First-principles data

Q: What does HSE06 hybrid DFT give for the orthorhombic MnNiGe (010) surface (5.4 Å slab)?
A: The work function is 4.6 eV.

Q: What does r2SCAN meta-GGA give for Cd substituting for Na (site 1 of 2) in Na2MgSnSe4 (I-4) (1 in 8)?
A: The theoretical widest gap near the Fermi level is 2.011 eV and the theoretical gap between filled and empty levels is 0.000 eV.

Task: estimate the WC result for a (100)-oriented film of ScAlGe (slab thickness of about 8 Å, indexed in the ordered cell, Al atoms nearest the surface replaced with In).
Answer: theoretical band gap 0.0 eV

Q: What does DFT (PBEsol) give for Mg_Fe in L12 FePt3 (on 1 of 8 sublattice sites) (remark: not the ground state)?
A: The lattice constant a is 3.862 Å, the mean distance from the doped site to its 12 nearest neighbours is 2.762 Å and the change in volume per atom is 0.458 %.

Q: What does DFT (PBEsol) give for Rb2TiBr2Cl4 (I4/mmm)?
A: The shear modulus (Hill average) is 7.20 GPa, the Young's modulus (Hill average) is 18.38 GPa, the highest zone-centre vibration of the computed cell is 334.8 cm⁻¹, the energy of mixing from Rb2TiBr6 and Rb2TiCl6 in the Fm-3m structure is 2.371 meV/atom, the Poisson's ratio (Hill average) is 0.276 and the longitudinal speed of sound in a polycrystal is 2.621 km/s.

Q: What does DFT (PBEsol) give for Hf substituting for Sc in BaScAu (P4/nmm) (1 in 8)?
A: The substitution energy is 0.6 eV.

Task: estimate the DFT-LDA result for the (110) surface of Sc5ZrRh4 (P4/mmm) (4.5 Å film).
Answer: density of states within about 0.2 eV of the Fermi level 0.585 states/eV per atom

Task: estimate the DFT-LDA result for the rhombohedral AgTlO2 (11-20) surface (R-3m) (5.1 Å slab).
Answer: surface energy 0.8 J/m2

Q: What does HSE06 hybrid DFT give for CsK23Ga24H24 (Cm) (remark: doubtful: the run may have ended in a false, metastable or unconverged electronic or spin state)?
A: The theoretical widest gap near the Fermi level is 0.276 eV and the theoretical gap between filled and empty levels is 0.276 eV.

Task: estimate the r2SCAN meta-GGA result for the tetragonal BaMnIrAs2 (100) surface (I-4m2) (7.9 Å slab) (remark: not the ground state).
Answer: magnetic moment 0.7 μB/atom

Task: estimate the HSE12s result for the monoclinic Fe5Sn (010) surface (C2/m) (8.2 Å slab) (remark: doubtful: it includes the strain energy of another functional's geometry).
Answer: surface energy 1.2 J/m2

Task: estimate the r2SCAN meta-GGA result for the (110) surface of K2VBr6 (C2/m) (11.7 Å film).
Answer: electron affinity 5.7 eV

Q: What does EAM (force field) give for orthorhombic TaCo5 (Cmmm)?
A: The shear modulus (Hill average) is 72.65 GPa, the Young's modulus (Hill average) is 194.1 GPa, the Poisson's ratio (Hill average) is 0.336, the longitudinal speed of sound in a polycrystal is 5.182 km/s, the transverse speed of sound in a polycrystal is 2.575 km/s and the elastic Debye temperature is 375.6 K.

Q: What does DFT (PBEsol) give for Ni8ZnSi2 (Immm) (remark: without LO-TO splitting)?
A: The highest zone-center phonon is 393 cm-1.

Task: estimate the r²SCAN-L result for tetragonal BaSr4Zn (P4/mmm).
Answer: density of states within about 0.2 eV of the Fermi level 1.349 states/eV per atom

Q: What does r²SCAN+D3(BJ) give for a nanosheet of rhombohedral Cu2TeCl6 (R-3) (1-layer)?
A: The cleavage energy is 0.3 J/m2.